Calculated properties

1. R3m InGaZnO4 with 11.1% of the Zn atoms replaced by B (1.4×10²¹ cm⁻³), crystalline, Ga and Zn in distinct layers, ordered neutral dopants, lattice constants fixed at pristine r2SCAN values, dopant site symmetry m, SOC neglected: HSE06 on r2SCAN geometries (remark: not checked against measurements; another form is close in energy, and other methods may prefer it) Ω_cell × rms electron–dopant matrix element Mkk′ for k and k′ 0.73 Å⁻¹ apart at 1.51 eV from the band edge 16 eV Å³
2. oxygen interstitial (O_i) in the vicinity of the Al2O3–4H-SiC(0001) interface, 0.4 Å into the amorphous Al2O3 from interface 2, the C face, (000-1), of 4H-SiC against Al2O3, bonded to 1 C + 2 Si at charge +2, bonded to 1 Al + 1 C at charge -2, Fermi level at the VBM of 4H-SiC, against O2 molecules: HSE06 (remark: one site in one model; its depth differs with its charge; not checked against measurements) E^f (q = +2) -2.50 eV
3. tetragonal rutile SnO2, N_O–Zn_Sn center, charge +3, C1 symmetry, atom: the defect's N, with 2 O as neighbours: r2SCAN largest wavenumber from the one-atom partial Hessian (rest of the lattice frozen) 975 cm^-1, Einstein wavenumber along the intermediate principal axis (all other atoms fixed) 947 cm^-1, Einstein-oscillator wavenumber ν̃_E for one atom vibrating along its axis of smallest force constant in an otherwise rigid lattice 331 cm^-1
4. regular As-As bond with added NH near the interface of Al2O3 on As-terminated In0.5Ga0.5As(001), depth 1.2 Å in the In0.5Ga0.5As, upper As-terminated (001) face against Al2O3, interface 1: r2SCAN (remark: one site in one model; shallow levels aren't counted; a lower structure may be missing; includes a wider rearrangement of the stack) stable charge state across the In0.5Ga0.5As band gap 0.00 e
5. bare Ir(111) surface, ordered monolayer of the thiol C7H8S (R-SH → RS* + ½ H2, R = benzyl): rev-vdW-DF2 (remark: this kind of calculation missed its lab check) grafting density σ with minimum energy per molecule (σ = 3.93, 4.49 or 5.24) 3.93 molecules/nm²
6. interstitial Ga near the interface of amorphous Al2O3 on amorphous InGa3Zn2O8, 1.3 Å into the amorphous InGa3Zn2O8 from interface 1, bonded to 4 O at charge +3, bonded to 1 Ga + 3 O at charge +1, Fermi level at the VBM of amorphous InGa3Zn2O8, against α-Ga: r2SCAN (remark: one site in one model; includes a wider rearrangement of the stack; the defect moves or rebonds away from this site; not converged with the cell's size; an unsure charge correction; not checked against measurements) E^f (q = +3) -6.81 eV, E^f (q = +2) -3.26 eV, E^f (q = +1) -1.84 eV
7. gaseous Y(NH2)(NMe2)2, name: amidobis(dimethylamido)yttrium: binary-encounter-Bethe (BEB) theory on Hartree-Fock orbitals with an ωB97M-V threshold (remark: not checked against measurements) peak value of the total electron ionisation cross-section Q_ion 23.0 Å², incident electron energy at maximum ionization cross section 75 eV
8. amorphous indium-gallium oxide (1:5 In:Ga), O atom (neighbours Ga at 1.81 Å (which has 4 O), Ga at 1.84 Å (4 O), In at 2.25 Å (6 O)), defect-free quenched configuration #8, spectral broadening 1 eV, measured ZnO peak used as the energy calibration standard: r2SCAN with half a core hole (remark: not checked against measurements; a learned potential made the glass) O K-edge XAS cross section at the maximum of the sole peak 1.35 Mb
9. clean α-Al2O3(1-102), Si atom (bonded to 3 C and Cl) of intact adsorbed SiMe3Cl, areal coverage of 0.82 per square nanometer: r2SCAN+rVV10 (remark: at best metastable, as a reacted form is lower) shortest Si–C bond length 1.85 Å, longest Si–C bond length 1.86 Å, bonded Si–Cl distance 2.14 Å, height above the topmost non-hydrogen atom of the adsorbate-free surface 3.1 Å
10. (101) surface of α-cristobalite SiO2 with 4.9 Q³ silanols per nm², reaction O-SnMe(NMe2)2* + NH3 → O-SnMe(NH2)(NMe2)* + HNMe2 (co-reactant's ligand exchange; following O-H* + SnMe(NMe2)3 → O-SnMe(NMe2)2* + HNMe2; the grafted Sn is bonded to one O of the surface), simulation cell of area 1.63 nm²: r2SCAN+rVV10 (remark: this method missed its lab check on barriers; a barrierless path may exist) E(TS) − E(adsorbed reactants) 0.26 eV, TS energy relative to isolated reactants -0.38 eV, ΔE‡_rev (adsorbed products → TS) 0.65 eV, overall ΔE‡ including the desorption step (greatest rise from any state to any that follows it) 1.02 eV
11. AlN in P63mc, cleavage through a sheet of Ge on Al sites in the (10-10) plane, wurtzite structure, 1.62 Ge per nm² or 1 per 4 primitive cells of the plane, neutral cell, cut between atomic planes 1.79 Å apart, with Al and N outermost on both sides: r2SCAN (remark: on a k-mesh that may miss the band edges) theoretical band gap at a rigid opening of 0.25 Å 0.72 eV, theoretical band gap at a rigid opening of 0.45 Å 0.82 eV, theoretical band gap at a rigid opening of 0.65 Å 0.88 eV, theoretical band gap at a rigid opening of 0.9 Å 0.92 eV, theoretical band gap at a rigid opening of 1.4 Å 0.92 eV, theoretical band gap at a rigid opening of 2.2 Å 0.93 eV
12. bare Re(0001), ordered monolayer of the thiol C10H5F17S (R-SH → RS* + ½ H2, R = 1H,1H,2H,2H-perfluorodecyl), 3.81 molecules per nm², 1 per cell: r2SCAN+rVV10 on rev-vdW-DF2 geometries (remark: this kind of calculation missed its lab check; such changes were mostly too negative) work-function modification Δϕ due to the coating -0.48 eV
13. Gd/F co-substituted tetragonal Hf0.5Zr0.5O2 of space group P42/nmc, with Gd on 12.5% of cation sites and F on 6.25% of anion sites, zero stress, one Hf14Zr14Gd4O60F4 special quasirandom structure (SQS): HSE06 on r2SCAN+rVV10 geometries (remark: not checked against measurements; 4f levels left out) E_HOMO − E_HOMO(polar Pca2_1 phase), anion-aligned -0.06 eV, E_CBM − E_CBM(polar Pca21 phase), aligned at the anions -0.02 eV
14. β-Si3N4(0001) with 6.0 NH2 and 6.0 NH per nm², etch step (*N)2SiF2 + HF(g) → (*N)SiF3 + *NH (HF breaking the Si-N back bond; once the site has reacted with 1 HF; the site also has a dative bond to *NH2), 1.50 nm² cell: HSE06-D3(BJ)//r2SCAN+rVV10 (remark: not checked against measurements) adsorption energy of the unreacted molecule (negative = exothermic) -0.83 eV, energy change from the separated reactants to the product -0.81 eV
15. β-Ga2O3 in C2/m, Ca on Ga's site next to interstitial Ga, charge +1, spin 1/2, on the Ga site with 6 O at a mean 2.00 Å, about C1 symmetry, nucleus: O with 3 Ga at 1.86 to 1.99 Å, 2.96 Å from the atom with the most spin: PBEsol on HSE06 geometries (remark: this charge is never the stable one) isotropic hyperfine interaction with the oxygen-17 nucleus -82.0 MHz, anisotropic part b of the ¹⁷O hyperfine interaction (A∥ = a_iso + 2b) -11.6 MHz, eQV_zz/h at the ¹⁷O nucleus 5.62 MHz, integrated spin magnetization in the atom's Voronoi volume 0.082 electrons
16. Ta(110) whose terrace holds 4.9 Cl atoms per nm², etch step *TaOCl2 + *Cl → TaOCl3(g) (the Ta is an adatom, and takes Cl from the terrace), cell area 1.23 nm²: r2SCAN+rVV10 (remark: not checked against measurements; a higher saddle may lie on the way) reaction barrier 0.66 eV, barrier for the reverse step, starting from the adsorbed products 0.26 eV, Ea,overall (largest rise from any state to a later one, incl. desorption) 4.67 eV